Mg₂Ru₂O₇ (I4₁22, #98) was studied in r2SCAN, where its density equals 4.93 g/cm³, its energy above competing phases equals 116 meV/atom and its cohesive energy equals 4.94 eV/atom.

Within r2SCAN+U+rVV10, Co₂HfSnO₆ (R3, #146) is found to have a density of 7.43 g/cm³ and an energy above competing phases of 71 meV/atom.